DFT results

Bi8Ag3Ca4 (#115), neutral Ag vacancy (site 3 of 3), 30-atom supercell, referenced to the pure elements by BEEF-vdW (remark: doubtful: it includes the strain energy of another functional's geometry) → ΔEf -0.11 eV
Pb5Mg2S4Se3 (#160), neutral S-on-Se antisite (site 2 of 3), 42-atom supercell, referenced to the pure elements by HSE06 hybrid DFT → ΔEf -0.04 eV
Al4Ga2P3As3 (#6), neutral Al vacancy (site 2 of 4), 24-atom supercell, referenced to the pure elements by GGA-PBEsol → ΔEf 3.90 eV
Ti3HfC2 (#194), neutral Hf vacancy, 48-atom supercell, referenced to the pure elements by r²SCAN+SOC (remark: doubtful: it includes the strain energy of another functional's geometry) → ΔEf 2.63 eV
SnZrHf2Se8 (#10), neutral Sn-on-Hf antisite (site 2 of 2), 24-atom supercell, referenced to the pure elements by MACE-MPA-0 (machine-learned potential) (remark: doubtful: it includes the strain energy of another functional's geometry) → ΔEf 3.32 eV
GaIn7P6As2 (#6), neutral As vacancy (next to 2 Ga and 2 In), 32-atom supercell, referenced to the pure elements by MS0 (remark: doubtful: it includes the strain energy of another functional's geometry) → ΔEf 2.80 eV
Al3B2As5 (#119), neutral B vacancy, 50-atom supercell, referenced to the pure elements by GGA-PBEsol → ΔEf 1.14 eV
Fe3MnHf4 (#123), neutral Hf vacancy (next to 4 Fe and 4 Mn), 32-atom supercell, referenced to the pure elements by PET-OMat-S (machine-learned potential) → ΔEf 4.27 eV